Task: estimate the r2SCAN shifted to the HSE06 gap result for In11Sb3O24 (P1).
Answer: refractive index (589 nm, 22° from c) 2.06, n(589 nm) nearly ⊥ bc 2.07 and index of refraction at 589 nm along a principal axis tilted 42° from b 2.07

Task: estimate the r2SCAN+rVV10 result for Ba₃GaZn (Cmcm).
Answer: interband ε_2 at 0.5 eV 51, interband ε_2 at 0.75 eV 40, interband ε_2 at 1 eV 32, interband ε_2 at 1.25 eV 22, interband ε_2 at 1.5 eV 16 and interband ε_2 at 2 eV 14

Task: estimate the r2SCAN+rVV10 result for RbAs4O6At (P6/mmm).
Answer: hole effective mass in the ab plane 0.61 mₑ and hole mass parallel to the c-axis 5.9 mₑ

Task: estimate the DFT (r2SCAN) result for Al₂Np₂O₅ (P4/mmm).
Answer: calculated band gap 1.22 eV

Task: estimate the r2SCAN+rVV10 result for Nb₂S₆Ti (C2/m).
Answer: main component V_zz of the EFG tensor at Ti -3.00 ×10²¹ V/m², η of the EFG at Ti 0.33, absolute value of the nuclear quadrupole coupling constant of titanium 17.9 MHz, highest-frequency Ti NQR line 3.80 MHz, main component V_zz of the EFG tensor at Nb -6.51 ×10²¹ V/m² and η of the EFG at Nb 0.13

Task: estimate the DFT (r2SCAN) result for Hf6TaIn5 (Cmmm).
Answer: Hf–In nearest-neighbor distance 2.99 Å and Hf–Ta nearest-neighbor distance 3.00 Å

Q: What does r2SCAN+rVV10 give for As₂Rb₂Se₆U (C2/m)?
A: The calculated band gap is 0.56 eV.

Q: What does DFT (r2SCAN) give for AgCd₃F₂₀Zr₃ (P6₃/m)?
A: The electron band mass is 1.10 mₑ.

Q: What does r2SCAN+rVV10 give for Cu₂HfRb₂Te₄ (C222)?
A: The mean atomic volume is 31.0 Å^3/atom.

Task: estimate the DFT (r2SCAN) result for AuNaO₈S₂ (P2₁/c).
Answer: shear modulus μ 14.1 GPa, E-modulus 36.0 GPa, Poisson's ratio 0.28, calculated density 4.16 g/cm^3, bulk modulus (K) 24.3 GPa and A_U 2.5

Task: estimate the r2SCAN+rVV10 result for PdSbSe₃ (P2₁/m).
Answer: 400–700 nm absorption cross section per volume of a sphere in water in the small-particle limit 15 μm²/μm³ and 700–1350 nm absorption cross section per volume of a sphere in water in the small-particle limit 5.8 μm²/μm³

Q: What does DFT (r2SCAN) give for C4H4F3LiO6S (P21/c)?
A: The r2SCAN band gap before spin-orbit correction is 6.84 eV.

Q: What does r2SCAN+U give for Rb2MnP4O12 (P21/c)?
A: The per-atom electron population of the occupied Rb(4p) states is 6.0, the rubidium 4p band centre (filled states only, valence band top at zero) is -9.24 eV, the per-atom electron population of the occupied Mn(3d) states is 5.1, the manganese 3d band centre (filled states only, valence band top at zero) is -1.60 eV, the per-atom electron population of the occupied P(3p) states is 1.1 and the phosphorus 3p band centre (filled states only, valence band top at zero) is -6.49 eV.

Task: estimate the r2SCAN+rVV10 result for Ba3Bi2O (Pbam).
Answer: elastic stiffness C11 53.1 GPa, elastic stiffness C12 19.0 GPa, elastic stiffness C13 23.4 GPa, elastic stiffness C22 50.0 GPa, elastic stiffness C23 22.1 GPa and elastic stiffness C33 62.4 GPa

Q: What does r2SCAN+U give for UNp2F11 (Ibam)?
A: The formation energy from the elements is -3.98 eV/atom.

Task: estimate the DFT (r2SCAN) result for Sr6CuRu2O12 (C2/m).
Answer: K_0 124 GPa